Calculated properties

gas-phase dissociative electron capture by Pt(OH)(CF3COCHCOCF3) yielding CF3COCHCOCF3⁻ and neutral Pt(OH), hfac: hexafluoroacetylacetonato | r2SCAN-D4//ωB97X-D3(BJ) (remark: not checked against measurements) | reaction threshold energy from thermochemistry at 0 K: -0.31 eV
gas-phase dissociative ionization e⁻ + AsCl2(hmds) → AsCl(hmds)⁺ + Cl + 2 e⁻, hmds: bis(trimethylsilyl)amido | PBE0-D3(BJ)//ωB97X-D3(BJ) (remark: not checked against measurements) | reaction threshold energy from thermochemistry at 0 K: 9.94 eV
gas-phase dissociative ionization e⁻ + PH(NEtMe)2 → PH(NEtMe) + NEtMe⁺ (rearranged) + 2 e⁻ | PBE0-D3(BJ)//ωB97X-D3(BJ) (remark: not checked against measurements) | reaction threshold energy from thermochemistry at 0 K: 7.97 eV
gas-phase DEA reaction WFCl5 + e⁻ → WFCl4 + Cl⁻ | CCSD(T)//ωB97X-D3(BJ) (remark: not checked against measurements; some of this molecule's thresholds have a large triples correction) | reaction threshold energy from thermochemistry at 0 K: -1.35 eV
gas-phase dissociative electron attachment e⁻ + ScH(OiPr)2 → ScH(OiPr) + OiPr⁻ | ωB97M-V//ωB97X-D3(BJ) (remark: not checked against measurements) | reaction threshold energy from thermochemistry at 0 K: 3.36 eV
gas-phase dissociative ionization e⁻ + NbCl4(NHtBu) → NbCl3(NHtBu)⁺ + Cl + 2 e⁻ | ωB97M-V//ωB97X-D3(BJ) (remark: not checked against measurements) | reaction threshold energy from thermochemistry at 0 K: 9.97 eV
gas-phase dissociative electron attachment e⁻ + Zr(tBu)(OMe)3 → Zr(OMe)3 + tBu⁻ | PBE0-D3(BJ)//ωB97X-D3(BJ) (remark: not checked against measurements) | reaction threshold energy from thermochemistry at 0 K: 2.70 eV
the gas-phase dissociative ionization e⁻ + Sb(NCO)3 → Sb(NCO)2⁺ + NCO + 2 e⁻ | CCSD(T)//ωB97X-D3(BJ) (remark: not checked against measurements) | reaction threshold energy from thermochemistry at 0 K: 11.42 eV
gas-phase ion-pair formation e⁻ + HfCl(NMe2)2 → HfCl(NMe2)⁻ + NMe2⁺ (rearranged) + e⁻ | r2SCAN-D4//ωB97X-D3(BJ) (remark: not checked against measurements) | reaction threshold energy from thermochemistry at 0 K: 9.35 eV
gas-phase dissociative ionization e⁻ + Si(NMe2)2 → Si(NMe2) + NMe2⁺ (rearranged) + 2 e⁻ | PBE0-D3(BJ)//ωB97X-D3(BJ) (remark: not checked against measurements) | reaction threshold energy from thermochemistry at 0 K: 9.26 eV
gas-phase dissociative electron attachment e⁻ + YCl2(OtBu) → YCl(OtBu) + Cl⁻ | B2GP-PLYP-D3(BJ)//ωB97X-D3(BJ) (remark: not checked against measurements) | reaction threshold energy from thermochemistry at 0 K: 1.73 eV
the gas-phase dissociative ionization e⁻ + Ru(allyl)Cl(CO) → RuCl(CO) + allyl⁺ + 2 e⁻ | CCSD(T)//ωB97X-D3(BJ) (remark: not checked against measurements; some of this molecule's thresholds have a large triples correction; a ground state's spin is unsure) | reaction threshold energy from thermochemistry at 0 K: 11.58 eV
the gas-phase dissociative electron attachment e⁻ + Hf(SiH3)(NMe2)3 → Hf(SiH3)(NMe2)2 + NMe2⁻ | B2GP-PLYP-D3(BJ)//ωB97X-D3(BJ) (remark: not checked against measurements) | reaction threshold energy from thermochemistry at 0 K: 4.05 eV
the gas-phase dissociative ionization e⁻ + WCl5(NEt2) → WCl4(NEt2)⁺ + Cl + 2 e⁻ | ωB97M-V//ωB97X-D3(BJ) (remark: not checked against measurements) | reaction threshold energy from thermochemistry at 0 K: 9.76 eV
gas-phase dissociative ionization e⁻ + Zn(Me-amd) → Zn⁺ + Me-amd + 2 e⁻, Me-amd: N,N'-dimethylacetamidinato | CCSD(T)//ωB97X-D3(BJ) (remark: not checked against measurements) | reaction threshold energy from thermochemistry at 0 K: 10.78 eV
gas-phase dissociative electron attachment e⁻ + BCl2(OPh) → BCl2 + OPh⁻ | CCSD(T)//ωB97X-D3(BJ) (remark: not checked against measurements) | reaction threshold energy from thermochemistry at 0 K: 2.72 eV
the gas-phase dissociative ionization e⁻ + Zr(NMe2)(OH)2 → Zr(OH)2 + NMe2⁺ (rearranged) + 2 e⁻ | PBE0-D3(BJ)//ωB97X-D3(BJ) (remark: not checked against measurements; a ground state's spin is unsure) | reaction threshold energy from thermochemistry at 0 K: 9.81 eV
the gas-phase dissociative ionization e⁻ + SnMe3(iPr) → SnMe3⁺ + iPr + 2 e⁻ | CCSD(T)//ωB97X-D3(BJ) (remark: not checked against measurements) | reaction threshold energy from thermochemistry at 0 K: 9.10 eV
gas-phase ion-pair formation e⁻ + PdCpH → PdCp⁺ + H⁻ + e⁻ | CCSD(T)//ωB97X-D3(BJ) (remark: not checked against measurements) | reaction threshold energy from thermochemistry at 0 K: 8.79 eV
gas-phase dissociative ionization e⁻ + NbCl4(NHtBu) → NbCl4⁺ + NHtBu + 2 e⁻ | r2SCAN-D4//ωB97X-D3(BJ) (remark: not checked against measurements) | reaction threshold energy from thermochemistry at 0 K: 10.23 eV
gas-phase dissociative electron attachment e⁻ + ZrCl2(OiPr) → ZrCl(OiPr)⁻ + Cl | CCSD(T)//ωB97X-D3(BJ) (remark: not checked against measurements) | reaction threshold energy from thermochemistry at 0 K: 4.24 eV
HfCl3(CO)⁺ formation from gas-phase HfCl4(CO) (e⁻ + HfCl4(CO) → HfCl3(CO)⁺ + Cl + 2e⁻) | CCSD(T)//ωB97X-D3(BJ) (remark: not checked against measurements) | reaction threshold energy from thermochemistry at 0 K: 11.81 eV
gas-phase dissociative ionization e⁻ + ZrH(vinyl)3 → Zr(vinyl)3 + H⁺ + 2 e⁻ | PBE0-D3(BJ)//ωB97X-D3(BJ) (remark: not checked against measurements) | reaction threshold energy from thermochemistry at 0 K: 16.52 eV
gas-phase dissociative ionization e⁻ + Mg(NMe2)2 → Mg(NMe2) + NMe2⁺ (rearranged) + 2 e⁻ | PBE0-D3(BJ)//ωB97X-D3(BJ) (remark: not checked against measurements) | reaction threshold energy from thermochemistry at 0 K: 8.52 eV